First-principles data

2H-WSe2, interstitial As atom; DD-RSH-CAM (remark: a charge may not be stable; a lower state may be missing; may be too deep; a less sure level; this method missed its lab check); transition level above valence band (+2/0): 0.13 eV; transition level below conduction band (+2/0): 1.38 eV
wurtzite CdSe (P63mc, no. 186), B replacing Cd; HSE06 + a hydrogenic model with r2SCAN's band mass (remark: spin-orbit coupling matters here, and is left out; this method missed its lab check); transition level above valence band (+1/0): 1.57 eV; transition level below conduction band (+1/0): 0.02 eV
diamond cubic Si (Fd-3m, no. 227), interstitial Cu atom, most stable geometry for each charge state; DD-r2SCAN; transition level above valence band (+1/0): 0.93 eV; pressure coefficient of the transition level's height above the valence band (+1/0): -8 meV/GPa; pressure coefficient of the transition level's depth below the conduction band (+1/0): -9 meV/GPa; vs observed: Si (Fd-3m): defect level below the conduction band 0.15 eV (for Cu, donor, interstitial Cu)
β-Ga2O3 (C2/m), interstitial C, net spin 0 μB at charge +2 and 1 μB at charge +1; HISS (remark: one charge is never the lowest (negative U); this method missed its lab check); transition level above valence band (+2/+1): 4.40 eV; transition level below conduction band (+2/+1): 0.99 eV
oxygen interstitial (O_i) in a-InGaZnO4 quenched at a rate of 270 K/ps, at a site where it rests at charge 0 as a peroxide ion, with O bonded to Zn at 2.00 Å, In at 2.09 Å, and O bonded to In at 2.12 Å, Zn at 2.27 Å, Zn at 2.32 Å; HSE06 (remark: a learned potential made the glass; not checked against measurements, and a related check on crystals missed; one site in one model; includes a lasting rearrangement of the glass); transition level above valence band (0/-2): 1.15 eV
OH on Se's site in free-standing monolayer PdSe2 (pentagonal); HSE06 (remark: such values missed their lab check); transition level above valence band (+1/0): 0.29 eV; transition level below conduction band (+1/0): 1.92 eV; transition level relative to the vacuum level (+1/0): -5.68 eV; transition level above valence band (0/-1): 1.37 eV; transition level below conduction band (0/-1): 0.84 eV; transition level relative to the vacuum level (0/-1): -4.61 eV
cubic AlP, interstitial W atom; r2SCAN with HSE06 band edges (remark: a lower state may be missing; spin-orbit coupling matters here, and is left out; less sure for a partly filled d or f shell); transition level above valence band (+2/+1): 0.75 eV; transition level below conduction band (+2/+1): 1.54 eV; transition level above valence band (+1/0): 1.35 eV; transition level below conduction band (+1/0): 0.93 eV
interstitial iron within the layer of free-standing single-layer 2H-WS2; rev-vdW-DF2 (remark: the same atoms are lower as another defect; such values missed their lab check); transition level above valence band (+2/+1): -0.53 eV; transition level below conduction band (+2/+1): 2.40 eV; transition level relative to the vacuum level (+2/+1): -6.46 eV; transition level above valence band (+1/-1): 0.86 eV; transition level below conduction band (+1/-1): 1.01 eV; transition level relative to the vacuum level (+1/-1): -5.07 eV
baddeleyite (ZrO2), N replacing O adjacent to C replacing O, most stable geometry for each charge state; r2SCAN (remark: not checked against measurements); transition level above valence band (+3/+2): 2.20 eV; pressure coefficient of the transition level's height above the valence band (+3/+2): -9 meV/GPa; pressure coefficient of the transition level's depth below the conduction band (+3/+2): 10 meV/GPa
β-SiC, Zn replacing C; G0W0@r2SCAN + r2SCAN relaxation energies (remark: an unsure finite-size correction; a charge may not be stable; not converged with the cell's size; not checked against measurements); transition level above valence band (+4/+3): 0.35 eV
interstitial O in amorphous In-Ga-O with an In/Ga atomic ratio of 1/2, at a site where it rests at charge 0 as a peroxide ion, with O bonded to Ga at 1.90 Å, Ga at 1.97 Å, and O bonded to In at 2.15 Å, In at 2.26 Å; r2SCAN (remark: a learned potential made the glass; not checked against measurements, and a related check on crystals missed; one site in one model); transition level above valence band (0/-2): 0.72 eV
triclinic HfZrO4 (P-1, no. 2), W replacing Zr, ordered phase of the alloy; DD-RSH-CAM (remark: spin-orbit coupling matters here, and is left out; less sure for a partly filled d or f shell); transition level above valence band (+2/+1): 3.38 eV; transition level below conduction band (+2/+1): 3.13 eV; transition level above valence band (+1/0): 4.01 eV; transition level below conduction band (+1/0): 2.50 eV
Se adatom on freestanding monolayer 1T-SnSe2; HSE06 (remark: one charge is never the lowest in HSE06 (negative U); such values missed their lab check); transition level above valence band (+2/+1): 0.48 eV; transition level below conduction band (+2/+1): 1.04 eV; transition level relative to the vacuum level (+2/+1): -6.10 eV; transition level above valence band (+1/0): 0.39 eV; transition level below conduction band (+1/0): 1.13 eV; transition level relative to the vacuum level (+1/0): -6.19 eV
an extra Ag atom in amorphous SiO2, mean over cells' lowest sites; r2SCAN+rVV10 on r2SCAN geometries (remark: not checked against measurements; a learned potential made the glass); transition level above valence band (+1/0): 4.18 eV; transition level above valence band (0/-1): 4.92 eV
beta-Si3N4, interstitial As atom; DD-RSH-CAM (remark: a lower state may be missing; this method missed its lab check); transition level above valence band (-1/-3): 5.12 eV; transition level below conduction band (-1/-3): 1.76 eV
cubic CaF2 (Fm-3m, no. 225), Ga replacing Ca; DD-RSH-CAM (remark: an unsure finite-size correction; the host's gap may be too wide; this method missed its lab check); transition level above valence band (-4/-5): 12.81 eV; transition level below conduction band (-4/-5): 0.53 eV
C_Sn in free-standing monolayer 1T-SnS2; r2SCAN+rVV10 with spin–orbit coupling (remark: such values missed their lab check); transition level above valence band (+2/0): 0.37 eV; transition level below conduction band (+2/0): 1.59 eV; transition level relative to the vacuum level (+2/0): -6.74 eV
anatase TiO2 (I41/amd, no. 141), interstitial Cl atom; DD-RSH-CAM (remark: a lower state may be missing; a charge may not be stable; this method missed its lab check); transition level above valence band (+1/0): 3.00 eV; transition level below conduction band (+1/0): 1.66 eV; transition level above valence band (0/-1): 3.09 eV; transition level below conduction band (0/-1): 1.57 eV
wurtzite GaN (P63mc), Au on Ga's site; G0W0@r2SCAN + r2SCAN relaxation energies (remark: spin-orbit coupling matters here, and is left out; less sure for a partly filled d or f shell; the host's gap may be too narrow; not converged with the cell's size; not checked against measurements); transition level above valence band (-1/-2): 2.37 eV
ferroelectric orthorhombic HfO2, Ir replacing Hf; r2SCAN with HSE06 band edges (remark: spin-orbit coupling matters here, and is left out; less sure for a partly filled d or f shell; the carriers may be the host's own; a charge may not be stable; the host's gap may be too narrow); transition level above valence band (+3/+2): 0.39 eV; transition level below conduction band (+3/+2): 5.69 eV
cristobalite-like GeSe2 (I-42d, no. 122), As replacing Ge; HSE06 (remark: a charge may not be stable; the host's gap may be too narrow; this method missed its lab check); transition level above valence band (+1/0): 1.21 eV; transition level below conduction band (+1/0): 1.27 eV; transition level above valence band (0/-1): 1.26 eV; transition level below conduction band (0/-1): 1.22 eV
an adatom of F on free-standing monolayer 1T-PtS2; dielectric-dependent range-separated hybrid r2SCAN (remark: such values missed their lab check); transition level above valence band (+1/0): 1.46 eV; transition level below conduction band (+1/0): 1.70 eV; transition level relative to the vacuum level (+1/0): -5.81 eV; transition level above valence band (0/-1): 2.18 eV; transition level below conduction band (0/-1): 0.98 eV; transition level relative to the vacuum level (0/-1): -5.09 eV
substitutional N at the O site in a-InGaZnO with In:Ga:Zn = 4:1:1, 4-fold O site, pre-defect In–O distances 2.12/2.15/2.17/2.20 Å; r2SCAN (remark: a learned potential made the glass; not checked against measurements, and a related check on crystals missed; one site in one model); transition level above valence band (+1/-1): 0.70 eV
cubic C (Fd-3m, no. 227), substitutional Cu dopant, net magnetization 2 μB (q = +1), 3 μB (q = 0); HISS (remark: the spin is unsure; this method missed its lab check); transition level above valence band (+1/0): 0.98 eV; transition level below conduction band (+1/0): 5.03 eV
S on Sn's site in free-standing monolayer SnS (puckered); dielectric-dependent range-separated hybrid r2SCAN (remark: the same atoms are lower as another defect; one charge is never the lowest in HSE06 (negative U); such values missed their lab check); transition level above valence band (+1/0): 0.61 eV; transition level below conduction band (+1/0): 2.47 eV; transition level relative to the vacuum level (+1/0): -5.06 eV; transition level above valence band (0/-1): 1.46 eV; transition level below conduction band (0/-1): 1.62 eV; transition level relative to the vacuum level (0/-1): -4.21 eV
an adatom of Cr on free-standing monolayer 2H-MoTe2; r2SCAN+rVV10 with spin–orbit coupling (remark: the same atoms are lower as another defect; such values missed their lab check); transition level above valence band (+1/0): 0.49 eV; transition level below conduction band (+1/0): 0.55 eV; transition level relative to the vacuum level (+1/0): -4.46 eV; transition level above valence band (0/-1): 1.47 eV; transition level below conduction band (0/-1): -0.43 eV; transition level relative to the vacuum level (0/-1): -3.48 eV
zincblende GaAs, Ru replacing Ga; G0W0@r2SCAN + r2SCAN relaxation energies (remark: not converged with the cell's size; spin-orbit coupling matters here, and is left out; less sure for a partly filled d or f shell; a charge may not be stable; not checked against measurements); transition level above valence band (0/-1): 1.42 eV
Cu adatom on freestanding monolayer 1T-HfS2; r2SCAN+rVV10 with spin–orbit coupling (remark: a shallow level, mostly set by the cell's size; depends on the cell's size; such values missed their lab check); transition level above valence band (+1/0): 1.31 eV; transition level below conduction band (+1/0): 0.25 eV; transition level relative to the vacuum level (+1/0): -5.33 eV
bixbyite Y2O3, As replacing O; DD-RSH-CAM (remark: the host's gap may be too wide; this method missed its lab check); transition level above valence band (+3/+1): 3.20 eV; transition level below conduction band (+3/+1): 3.88 eV; transition level above valence band (+1/-1): 4.52 eV; transition level below conduction band (+1/-1): 2.56 eV
2H-MoS2 (P63/mmc, no. 194), interstitial Co atom; G0W0@r2SCAN + r2SCAN+rVV10 relaxation energies (remark: a lower state may be missing; less sure for a partly filled d or f shell; not converged with the cell's size; not checked against measurements); transition level above valence band (0/-1): 0.81 eV
macedonite (PbTiO3), interstitial Ta atom; HSE06 (remark: a lower state may be missing; spin-orbit coupling matters here, and is left out; a less sure level; less sure for a partly filled d or f shell; an unsure finite-size correction; the host's gap is unsure; the guest may have taken a host atom's site; this method missed its lab check); transition level above valence band (+5/+4): 1.84 eV; transition level below conduction band (+5/+4): 1.30 eV
O on an inner site of N in free-standing monolayer MoSi2N4; dielectric-dependent range-separated hybrid r2SCAN (remark: a shallow level, mostly set by the cell's size; depends on the cell's size; such values missed their lab check); transition level above valence band (+1/0): 2.08 eV; transition level below conduction band (+1/0): 0.77 eV; transition level relative to the vacuum level (+1/0): -3.94 eV